According to r2SCAN, a dilute Br solute in Ta2VC2 (R-3m) has a solution energy of Br on the C site of 4.65 eV, a solution energy of Br on the C site at saturation of 6.33 eV and a volume change per Br atom substituting for C of 13.5 Å^3.